amorphous C96H54 (a-C:H, [H] = 36 at.%), one H2 molecule, at one cell's bottleneck, in a ring of 23 C atoms, centred 1.64 Å from the nearest atom of the undisturbed glass, closest contact H to H 1.73 Å, at the transition state
functional: r2SCAN+rVV10
remark: the glass is a bond-switching model
harmonic wavenumber ν̃ of the highest-frequency guest mode in a rigid glass matrix: 4450 cm-1
2nd highest harmonic eigenfrequency of the guest with the glass immobilised: 860 cm-1
harmonic wavenumber ν̃ of the 3rd highest guest mode in a rigid glass matrix: 640 cm-1
4th highest harmonic vibrational wavenumber of the guest in the rigid glass: 440 cm-1
5th highest harmonic vibrational wavenumber of the guest in the rigid glass: 400 cm-1

HfSiO4 with an amorphous structure, one triplet O2 molecule, at one cell's bottleneck, in a ring of 4 Hf, 2 Si and 6 O atoms, centred 1.99 Å from the nearest atom of the undisturbed glass, closest contact O to O 2.45 Å, at the transition state
functional: r2SCAN+rVV10
remark: a learned potential made the glass; the search can miss sites where the gas takes an electron or reacts
harmonic wavenumber ν̃ of the highest-frequency guest mode in a rigid glass matrix: 1580 cm-1
2nd highest harmonic eigenfrequency of the guest with the glass immobilised: 290 cm-1
harmonic wavenumber ν̃ of the 3rd highest guest mode in a rigid glass matrix: 260 cm-1
4th highest harmonic vibrational wavenumber of the guest in the rigid glass: 170 cm-1
5th highest harmonic vibrational wavenumber of the guest in the rigid glass: 130 cm-1

Si4O5N2 with an amorphous structure, one HCl molecule, at rest in the lowest-energy site of one cell, centered 2.76 Å from the nearest atom of the pristine glass, shortest contact H–O 1.61 Å
functional: r2SCAN+rVV10
remark: a learned potential made the glass; for the intact gas, which may also react with the glass
harmonic wavenumber ν̃ of the highest-frequency guest mode in a rigid glass matrix: 2350 cm-1
2nd highest harmonic eigenfrequency of the guest with the glass immobilised: 660 cm-1
harmonic wavenumber ν̃ of the 3rd highest guest mode in a rigid glass matrix: 570 cm-1
4th highest harmonic vibrational wavenumber of the guest in the rigid glass: 190 cm-1
5th highest harmonic vibrational wavenumber of the guest in the rigid glass: 140 cm-1
6th highest harmonic vibrational wavenumber of the guest in the rigid glass: 80 cm-1

organosilicate glass (SiCOH) with two methyl groups to three Si (modelled as Si27C18O45H54), one CO2 molecule, at one cell's lowest site, centred 2.54 Å from the nearest atom of the undisturbed glass, closest contact O to H 2.63 Å, at rest
functional: r2SCAN+rVV10
remark: the glass is a bond-switching model
7th highest harmonic vibrational wavenumber of the guest in the rigid glass: 80 cm-1
8th highest harmonic vibrational wavenumber of the guest in the rigid glass: 60 cm-1
9th highest harmonic vibrational wavenumber of the guest in the rigid glass: 40 cm-1

amorphous SiOCN network in which 11% of the atoms are hydrogen (simulation cell Si40O40N18C10H14), one N2 molecule, at one cell's bottleneck, in a ring of 9 Si, 2 C, 4 N and 3 O atoms, centred 1.93 Å from the nearest atom of the undisturbed glass, closest contact N to H 2.42 Å, at the transition state
functional: r2SCAN+rVV10
remark: the glass is a bond-switching model; for the intact gas, which may also react with the glass
harmonic wavenumber ν̃ of the highest-frequency guest mode in a rigid glass matrix: 2450 cm-1
2nd highest harmonic eigenfrequency of the guest with the glass immobilised: 290 cm-1
harmonic wavenumber ν̃ of the 3rd highest guest mode in a rigid glass matrix: 270 cm-1
4th highest harmonic vibrational wavenumber of the guest in the rigid glass: 200 cm-1
5th highest harmonic vibrational wavenumber of the guest in the rigid glass: 160 cm-1

HfAl2O5 with an amorphous structure, one H2O molecule, transition-state structure in one cell's limiting constriction, whose centre lies 1.72 Å from the nearest atom of the undistorted network, shortest contact 1.45 Å from guest H to host O
functional: r2SCAN+rVV10
remark: a learned potential made the glass; bonds of the glass change; for the intact gas, which may also react with the glass; the gas reacts beyond the saddle
harmonic wavenumber ν̃ of the highest-frequency guest mode in a rigid glass matrix: 3230 cm-1
2nd highest harmonic eigenfrequency of the guest with the glass immobilised: 2460 cm-1
harmonic wavenumber ν̃ of the 3rd highest guest mode in a rigid glass matrix: 1560 cm-1
4th highest harmonic vibrational wavenumber of the guest in the rigid glass: 1400 cm-1
5th highest harmonic vibrational wavenumber of the guest in the rigid glass: 1250 cm-1
6th highest harmonic vibrational wavenumber of the guest in the rigid glass: 500 cm-1

B/P co-doped amorphous silica (3 B and 2 P per 14 Si, Si28B6P4O75 supercell), one NH3 molecule, transition state at the bottleneck of one simulation cell, in a ring of 5 Si, 1 B, 1 P and 7 O atoms, centered 2.14 Å from the nearest atom of the unperturbed glass, shortest contact H–O 2.12 Å
functional: r2SCAN+rVV10
remark: the glass is a bond-switching model; a lower path may be missing
harmonic wavenumber ν̃ of the highest-frequency guest mode in a rigid glass matrix: 3610 cm-1
2nd highest harmonic eigenfrequency of the guest with the glass immobilised: 3570 cm-1
harmonic wavenumber ν̃ of the 3rd highest guest mode in a rigid glass matrix: 3450 cm-1
4th highest harmonic vibrational wavenumber of the guest in the rigid glass: 1650 cm-1
5th highest harmonic vibrational wavenumber of the guest in the rigid glass: 1640 cm-1
6th highest harmonic vibrational wavenumber of the guest in the rigid glass: 1190 cm-1

amorphous carbon-doped silicon oxide (SiCOH) with a methyl/Si molar ratio of one third (represented by Si30C10O55H30), one CH4 molecule, at rest in the deepest energy well of a single cell, centered 2.55 Å from the closest atom of the undisturbed matrix, with a closest H–H contact of 2.41 Å
functional: r2SCAN+rVV10
remark: the glass is a bond-switching model
13th highest harmonic vibrational wavenumber of the guest in the rigid glass: 100 cm-1

ZrO2 with an amorphous structure, one H2 molecule, transition state at a single cell's bottleneck: centre to nearest atom of the empty glass 0.64 Å, ring composition 4 Zr and 4 O, shortest guest–glass separation H···O 1.90 Å
functional: r2SCAN+rVV10
remark: a learned potential made the glass; bonds of the glass change; for the intact gas, which may also react with the glass
harmonic wavenumber ν̃ of the highest-frequency guest mode in a rigid glass matrix: 3940 cm-1
2nd highest harmonic eigenfrequency of the guest with the glass immobilised: 1210 cm-1
harmonic wavenumber ν̃ of the 3rd highest guest mode in a rigid glass matrix: 980 cm-1
4th highest harmonic vibrational wavenumber of the guest in the rigid glass: 890 cm-1
5th highest harmonic vibrational wavenumber of the guest in the rigid glass: 590 cm-1

a-Si:H with C_H = 10 at.% (simulation cell: H12Si108), one CO molecule, guest at the transition state, in the ring of 11 Si forming one cell's bottleneck, centered 1.27 Å from the nearest atom of the guest-free glass, with a closest C–H contact of 2.22 Å
functional: r2SCAN+rVV10
remark: a learned potential made the glass; for the intact gas, which may also react with the glass; the gas is partly an ion, which semilocal DFT favours
harmonic wavenumber ν̃ of the highest-frequency guest mode in a rigid glass matrix: 1860 cm-1
2nd highest harmonic eigenfrequency of the guest with the glass immobilised: 330 cm-1
harmonic wavenumber ν̃ of the 3rd highest guest mode in a rigid glass matrix: 290 cm-1
4th highest harmonic vibrational wavenumber of the guest in the rigid glass: 220 cm-1
5th highest harmonic vibrational wavenumber of the guest in the rigid glass: 160 cm-1

hydrogenated amorphous silicon nitride (SiN:H) with 20% H (modelled as Si44N62H26), one triplet O2 molecule, at one cell's lowest site, centred 2.03 Å from the nearest atom of the undisturbed glass, closest contact O to H 1.89 Å, at rest
functional: r2SCAN+rVV10
remark: the glass is a bond-switching model; the search can miss sites where the gas takes an electron or reacts
harmonic wavenumber ν̃ of the highest-frequency guest mode in a rigid glass matrix: 1530 cm-1
2nd highest harmonic eigenfrequency of the guest with the glass immobilised: 230 cm-1
harmonic wavenumber ν̃ of the 3rd highest guest mode in a rigid glass matrix: 180 cm-1
4th highest harmonic vibrational wavenumber of the guest in the rigid glass: 140 cm-1
5th highest harmonic vibrational wavenumber of the guest in the rigid glass: 130 cm-1
6th highest harmonic vibrational wavenumber of the guest in the rigid glass: 60 cm-1

hydrogenated amorphous silicon carbonitride (a-SiCN:H, 39 at.% H, Si36N22C28H54 cell), one triplet O2 molecule, at rest in the lowest-energy site of one cell, centered 2.19 Å from the nearest atom of the pristine glass, shortest contact O–H 2.48 Å
functional: r2SCAN+rVV10
remark: the glass is a bond-switching model; the search can miss sites where the gas takes an electron or reacts
harmonic wavenumber ν̃ of the highest-frequency guest mode in a rigid glass matrix: 1600 cm-1
2nd highest harmonic eigenfrequency of the guest with the glass immobilised: 120 cm-1
harmonic wavenumber ν̃ of the 3rd highest guest mode in a rigid glass matrix: 100 cm-1
4th highest harmonic vibrational wavenumber of the guest in the rigid glass: 70 cm-1
5th highest harmonic vibrational wavenumber of the guest in the rigid glass: 70 cm-1
6th highest harmonic vibrational wavenumber of the guest in the rigid glass: 50 cm-1

hydrogenated amorphous SiC with 42 atomic percent hydrogen (simulated as Si40C44H60), one HF molecule, at one cell's bottleneck, in a ring of 9 Si and 9 C atoms, centred 1.58 Å from the nearest atom of the undisturbed glass, closest contact H to H 1.51 Å, at the transition state
functional: r2SCAN+rVV10
remark: the glass is a bond-switching model
harmonic wavenumber ν̃ of the highest-frequency guest mode in a rigid glass matrix: 3430 cm-1
2nd highest harmonic eigenfrequency of the guest with the glass immobilised: 620 cm-1
harmonic wavenumber ν̃ of the 3rd highest guest mode in a rigid glass matrix: 590 cm-1
4th highest harmonic vibrational wavenumber of the guest in the rigid glass: 320 cm-1
5th highest harmonic vibrational wavenumber of the guest in the rigid glass: 220 cm-1

a-SiO2 after densification, one H2O molecule, transition state at a single cell's bottleneck: centre to nearest atom of the empty glass 2.16 Å, ring composition 7 Si and 7 O, shortest guest–glass separation H···O 1.87 Å
functional: r2SCAN+rVV10
remark: the glass is a bond-switching model; a lower path may be missing
harmonic wavenumber ν̃ of the highest-frequency guest mode in a rigid glass matrix: 3840 cm-1
2nd highest harmonic eigenfrequency of the guest with the glass immobilised: 3720 cm-1
harmonic wavenumber ν̃ of the 3rd highest guest mode in a rigid glass matrix: 1610 cm-1
4th highest harmonic vibrational wavenumber of the guest in the rigid glass: 510 cm-1
5th highest harmonic vibrational wavenumber of the guest in the rigid glass: 420 cm-1
6th highest harmonic vibrational wavenumber of the guest in the rigid glass: 380 cm-1

amorphous SiO2 (OH/Si = 1/6, modeled as Si36O75H6), one H2O molecule, at rest in the lowest-energy site of one cell, centered 2.41 Å from the nearest atom of the pristine glass, shortest contact O–H 1.65 Å
functional: r2SCAN+rVV10
remark: the glass is a bond-switching model
harmonic wavenumber ν̃ of the highest-frequency guest mode in a rigid glass matrix: 3790 cm-1
2nd highest harmonic eigenfrequency of the guest with the glass immobilised: 3550 cm-1
harmonic wavenumber ν̃ of the 3rd highest guest mode in a rigid glass matrix: 1610 cm-1
4th highest harmonic vibrational wavenumber of the guest in the rigid glass: 740 cm-1
5th highest harmonic vibrational wavenumber of the guest in the rigid glass: 460 cm-1
6th highest harmonic vibrational wavenumber of the guest in the rigid glass: 390 cm-1

amorphous silicon oxycarbide with 9% C and no H (modelled as Si42C10O64), one CO2 molecule, at one cell's lowest site, centred 2.9 Å from the nearest atom of the undisturbed glass, closest contact C to O 2.90 Å, at rest
functional: r2SCAN+rVV10
remark: the glass is a bond-switching model; for the intact gas, which may also react with the glass
harmonic wavenumber ν̃ of the highest-frequency guest mode in a rigid glass matrix: 2410 cm-1
2nd highest harmonic eigenfrequency of the guest with the glass immobilised: 1350 cm-1
harmonic wavenumber ν̃ of the 3rd highest guest mode in a rigid glass matrix: 640 cm-1
4th highest harmonic vibrational wavenumber of the guest in the rigid glass: 640 cm-1
5th highest harmonic vibrational wavenumber of the guest in the rigid glass: 100 cm-1
6th highest harmonic vibrational wavenumber of the guest in the rigid glass: 80 cm-1

hydrogenated amorphous silicon carbonitride (a-SiCN:H, 21 at.% H, Si46N32C26H28 cell), one NH3 molecule, TS, bottleneck of a single cell, ring of 9 Si + 4 C + 5 N, center 1.39 Å from nearest unperturbed host atom, min. contact H–H 1.69 Å
functional: r2SCAN+rVV10
remark: the glass is a bond-switching model; for the intact gas, which may also react with the glass
harmonic wavenumber ν̃ of the highest-frequency guest mode in a rigid glass matrix: 3640 cm-1
2nd highest harmonic eigenfrequency of the guest with the glass immobilised: 3590 cm-1
harmonic wavenumber ν̃ of the 3rd highest guest mode in a rigid glass matrix: 3440 cm-1
4th highest harmonic vibrational wavenumber of the guest in the rigid glass: 1630 cm-1
5th highest harmonic vibrational wavenumber of the guest in the rigid glass: 1630 cm-1
6th highest harmonic vibrational wavenumber of the guest in the rigid glass: 1120 cm-1

GeS2 with an amorphous structure, one Ar atom, transition-state structure in one cell's limiting constriction, whose centre lies 2.48 Å from the nearest atom of the undistorted network, shortest contact 3.02 Å from guest Ar to host S
functional: r2SCAN+rVV10
remark: a learned potential made the glass; the top is approximate, as no saddle converged
harmonic wavenumber ν̃ of the highest-frequency guest mode in a rigid glass matrix: 170 cm-1
2nd highest harmonic eigenfrequency of the guest with the glass immobilised: 130 cm-1

phosphosilicate glass (P/Si molar ratio 0.125, simulated as Si32P4O74), one Ar atom, transition state at a single cell's bottleneck: centre to nearest atom of the empty glass 1.56 Å, ring composition 9 Si and 9 O, shortest guest–glass separation Ar···O 2.63 Å
functional: r2SCAN+rVV10
remark: the glass is a bond-switching model
harmonic wavenumber ν̃ of the highest-frequency guest mode in a rigid glass matrix: 210 cm-1
2nd highest harmonic eigenfrequency of the guest with the glass immobilised: 170 cm-1

Y2O3 with an amorphous structure, one H2O molecule, at rest in the lowest-energy site of one cell, centered 2.11 Å from the nearest atom of the pristine glass, shortest contact H–O 1.58 Å
functional: r2SCAN+rVV10
remark: a learned potential made the glass; bonds of the glass change; for the intact gas, which may also react with the glass
7th highest harmonic vibrational wavenumber of the guest in the rigid glass: 340 cm-1
8th highest harmonic vibrational wavenumber of the guest in the rigid glass: 290 cm-1
9th highest harmonic vibrational wavenumber of the guest in the rigid glass: 260 cm-1

amorphous Ga2O3, one H2 molecule, at one cell's bottleneck, in a ring of 5 Ga and 5 O atoms, centred 1.68 Å from the nearest atom of the undisturbed glass, closest contact H to O 1.93 Å, at the transition state
functional: r2SCAN+rVV10
remark: a learned potential made the glass; bonds of the glass change; for the intact gas, which may also react with the glass
harmonic wavenumber ν̃ of the highest-frequency guest mode in a rigid glass matrix: 4360 cm-1
2nd highest harmonic eigenfrequency of the guest with the glass immobilised: 1070 cm-1
harmonic wavenumber ν̃ of the 3rd highest guest mode in a rigid glass matrix: 670 cm-1
4th highest harmonic vibrational wavenumber of the guest in the rigid glass: 590 cm-1
5th highest harmonic vibrational wavenumber of the guest in the rigid glass: 500 cm-1

TiO2 with an amorphous structure, one He atom, transition state at a single cell's bottleneck: centre to nearest atom of the empty glass 1.73 Å, ring composition 5 Ti and 5 O, shortest guest–glass separation He···O 2.04 Å
functional: r2SCAN+rVV10
remark: a learned potential made the glass
harmonic wavenumber ν̃ of the highest-frequency guest mode in a rigid glass matrix: 760 cm-1
2nd highest harmonic eigenfrequency of the guest with the glass immobilised: 540 cm-1